First-principles data

Q: What does HSE06 on r2SCAN geometries give for an O atom (neighbours Ga at 1.83 Å (which has 3 O), Ga at 1.86 Å (5 O), Zn at 1.99 Å (5 O); 2.77 Å from the defect) at an O vacancy with one H 2.5 Å away (charge 0; as H on metal; the missing O was bonded to 1 Ga and 2 Zn; the metals nearest to the vacant site are Ga at 1.7 Å, Zn at 1.8 Å, Zn at 2.2 Å, Ga at 3.5 Å and Zn at 3.6 Å) in InGaZnO4 in a low-density amorphous state at 5.24 g/cm³ (remark: a learned potential made the glass; this form is never the stable one in HSE06)?
A: The l = 0 component of the spin population in the atom's PAW augmentation sphere is 0.005 electrons and the np↑ − np↓ within the atomic PAW sphere is 0.057 electrons.